DFT results

At the r2SCAN+rVV10 level, one H2 molecule in amorphous SiBCN containing 8 atomic percent hydrogen (modeled as Si28B24N54C8H10) (remark: not checked against measurements; the glass is a bond-switching model; for the intact gas, which may also react with the glass) shows a solution energy E_sol at the lowest-energy site (gas-phase reference, negative = bound, median over 5 simulation cells) of -0.18 eV and a dissolution energy at the most favorable site including zero-point energy (referenced to the free gas, negative for binding, median across 5 cells) of -0.11 eV.

At the r2SCAN on r2SCAN+rVV10 geometries level, one CO2 molecule in borophosphosilicate glass with three B and two P to 14 Si (modelled as Si28B6P4O75) (remark: not checked against measurements; the glass is a bond-switching model) shows a solution energy E_sol at the lowest-energy site (gas-phase reference, negative = bound, median over 5 simulation cells) of -0.15 eV.

At the PBE0-D3(BJ) on r2SCAN+rVV10 geometries level, one triplet O2 molecule in hydrogenated amorphous silicon carbonitride (SiCN:H) with 39% H (modelled as Si36N22C28H54) (remark: not checked against measurements; the glass is a bond-switching model; the search can miss sites where the gas takes an electron or reacts) shows a solution energy E_sol at the lowest-energy site (gas-phase reference, negative = bound, median over 5 simulation cells) of -0.20 eV.

According to r2SCAN on r2SCAN+rVV10 geometries, one Cl2 molecule in amorphous silicon oxyfluoride (SiOF) whose F atomic fraction is 7% (represented by Si36F8O68) (remark: not checked against measurements; the glass is a bond-switching model) has a solution energy E_sol at the lowest-energy site (gas-phase reference, negative = bound, median over 5 simulation cells) of -0.11 eV.

At the r2SCAN+rVV10 level, one HCl molecule in amorphous Si40C44H60 (SiC:H, [H] = 42 at.%) (remark: not checked against measurements; the glass is a bond-switching model; for the intact gas, which may also react with the glass) shows a solution energy E_sol at the lowest-energy site (gas-phase reference, negative = bound, median over 5 simulation cells) of -0.20 eV and a dissolution energy at the most favorable site including zero-point energy (referenced to the free gas, negative for binding, median across 5 cells) of -0.16 eV.

At the r2SCAN+rVV10 level, one He atom in OSG (SiCOH) with one methyl group per Si atom (modeled as Si22C22O33H66) (remark: not checked against measurements; the glass is a bond-switching model) shows a solution energy E_sol at the lowest-energy site (gas-phase reference, negative = bound, median over 5 simulation cells) of -0.03 eV and a dissolution energy at the most favorable site including zero-point energy (referenced to the free gas, negative for binding, median across 5 cells) of -0.01 eV.

At the r2SCAN+rVV10 level, one CO2 molecule in low-density amorphous SiO2 network (remark: not checked against measurements; the glass is a bond-switching model) shows a solution energy E_sol at the lowest-energy site (gas-phase reference, negative = bound, median over 5 simulation cells) of -0.45 eV and a dissolution energy at the most favorable site including zero-point energy (referenced to the free gas, negative for binding, median across 5 cells) of -0.43 eV.

At the PBE0-D3(BJ) on r2SCAN+rVV10 geometries level, one Ne atom in amorphous SiOC (9 at.% C, no H, modeled as Si42C10O64) (remark: not checked against measurements; the glass is a bond-switching model) shows a solution energy E_sol at the lowest-energy site (gas-phase reference, negative = bound, median over 5 simulation cells) of -0.08 eV.

At the r2SCAN+rVV10 level, one Xe atom in methyl-terminated OSG (SiCOH) with Me/Si ≈ 0.67 (Si27C18O45H54 cell) (remark: not checked against measurements; the glass is a bond-switching model) shows a solution energy E_sol at the lowest-energy site (gas-phase reference, negative = bound, median over 5 simulation cells) of -0.22 eV and a dissolution energy at the most favorable site including zero-point energy (referenced to the free gas, negative for binding, median across 5 cells) of -0.21 eV.

At the r2SCAN+rVV10 level, one CO2 molecule in a-SiO2 (1 OH per 6 Si, Si36O75H6 supercell) (remark: not checked against measurements; the glass is a bond-switching model) shows a solution energy E_sol at the lowest-energy site (gas-phase reference, negative = bound, median over 5 simulation cells) of -0.53 eV and a dissolution energy at the most favorable site including zero-point energy (referenced to the free gas, negative for binding, median across 5 cells) of -0.50 eV.

At the rev-vdW-DF2 on r2SCAN+rVV10 geometries level, one HF molecule in phosphosilicate glass with one P to eight Si (modelled as Si32P4O74) (remark: not checked against measurements; the glass is a bond-switching model) shows a solution energy E_sol at the lowest-energy site (gas-phase reference, negative = bound, median over 5 simulation cells) of -0.66 eV.

According to PBE0-D3(BJ) on r2SCAN+rVV10 geometries, one H2 molecule in GeS2 in the amorphous state (remark: not checked against measurements; a learned potential made the glass) has a solution energy E_sol at the lowest-energy site (gas-phase reference, negative = bound, median over 5 simulation cells) of -0.14 eV.

At the r2SCAN on r2SCAN+rVV10 geometries level, one NO molecule in low-k organosilicate glass (SiCOH) with a 1:3 CH3:Si ratio (Si30C10O55H30 supercell) (remark: not checked against measurements; the glass is a bond-switching model; the search can miss sites where the gas takes an electron or reacts; in some cells a lower site may be missing) shows a solution energy E_sol at the lowest-energy site (gas-phase reference, negative = bound, median over 5 simulation cells) of -0.11 eV.

According to r2SCAN+rVV10, one HF molecule in amorphous silicon nitride with 20 at.% incorporated H (SiN:H, simulated as Si44N62H26) (remark: not checked against measurements; the glass is a bond-switching model; for the intact gas, which may also react with the glass) has a solution energy E_sol at the lowest-energy site (gas-phase reference, negative = bound, median over 5 simulation cells) of -0.79 eV and a dissolution energy at the most favorable site including zero-point energy (referenced to the free gas, negative for binding, median across 5 cells) of -0.73 eV.

At the r2SCAN+rVV10 level, one He atom in Nb2O5 in the amorphous state (remark: not checked against measurements; a learned potential made the glass) shows a solution energy E_sol at the lowest-energy site (gas-phase reference, negative = bound, median over 5 simulation cells) of -0.04 eV and a dissolution energy at the most favorable site including zero-point energy (referenced to the free gas, negative for binding, median across 5 cells) of -0.01 eV.

According to r2SCAN+rVV10, one He atom in ZrSiO4 in the amorphous state (remark: not checked against measurements; a learned potential made the glass) has a solution energy E_sol at the lowest-energy site (gas-phase reference, negative = bound, median over 5 simulation cells) of 0.00 eV and a dissolution energy at the most favorable site including zero-point energy (referenced to the free gas, negative for binding, median across 5 cells) of 0.03 eV.